Calculated properties

One NH3 molecule in amorphous silicon nitride with excess silicon and 13 at.% incorporated H (SiN:H, simulated as Si₅₂N₅₆H₁₆) was studied in r2SCAN+rVV10 (remark: not checked against measurements; the glass is a bond-switching model; for the intact gas, which may also react with the glass), where its solution energy at the most stable site (relative to the free gas, negative if bound, median of 5 cells) equals -0.59 eV and its E_sol + ΔZPE (lowest-energy site, free-gas reference, negative if bound, median of 5 cells) equals -0.42 eV.

One Kr atom in non-crystalline MgAl₂O₄ was studied in r2SCAN on r2SCAN+rVV10 geometries (remark: not checked against measurements; a learned potential made the glass), where its solution energy at the most stable site (relative to the free gas, negative if bound, median of 5 cells) equals 2.44 eV.

One N2 molecule in non-crystalline SnO₂ was studied in r2SCAN+rVV10 (remark: not checked against measurements; a learned potential made the glass; for the intact gas, which may also react with the glass), where its solution energy at the most stable site (relative to the free gas, negative if bound, median of 5 cells) equals 1.52 eV and its E_sol + ΔZPE (lowest-energy site, free-gas reference, negative if bound, median of 5 cells) equals 1.59 eV.

One Ne atom in amorphous MgSiO3 was studied in PBE0-D3(BJ) on r2SCAN+rVV10 geometries (remark: not checked against measurements; a learned potential made the glass; in some cells counted from a lower form of the glass), where its solution energy at the most stable site (relative to the free gas, negative if bound, median of 5 cells) equals 0.08 eV.

One triplet O2 molecule in non-crystalline HfAl₂O₅ was studied in PBE0-D3(BJ) on r2SCAN+rVV10 geometries (remark: not checked against measurements; a learned potential made the glass; the search can miss sites where the gas takes an electron or reacts; in some cells the gas is partly an ion, which semilocal DFT favours, or some of the gas's spin passes to the glass), where its solution energy at the most stable site (relative to the free gas, negative if bound, median of 5 cells) equals 1.04 eV.

Within r2SCAN+rVV10, one NH3 molecule in non-crystalline GeO₂ (remark: not checked against measurements; a learned potential made the glass) is found to have a solution energy at the most stable site (relative to the free gas, negative if bound, median of 5 cells) of -1.36 eV and an E_sol + ΔZPE (lowest-energy site, free-gas reference, negative if bound, median of 5 cells) of -1.20 eV.

Within r2SCAN+rVV10, one CO2 molecule in borosilicate glass with an atomic ratio B:Si = 4:15 (modeled as Si₃₀B₈O₇₂) (remark: not checked against measurements; the glass is a bond-switching model; in some cells a lower site may be missing) is found to have a solution energy at the most stable site (relative to the free gas, negative if bound, median of 5 cells) of -0.49 eV and an E_sol + ΔZPE (lowest-energy site, free-gas reference, negative if bound, median of 5 cells) of -0.47 eV.

One Kr atom in hydrogenated amorphous silicon, with 10% H (modelled as H12Si108) was studied in PBE0-D3(BJ) on r2SCAN+rVV10 geometries (remark: not checked against measurements; a learned potential made the glass), where its solution energy at the most stable site (relative to the free gas, negative if bound, median of 5 cells) equals 0.08 eV.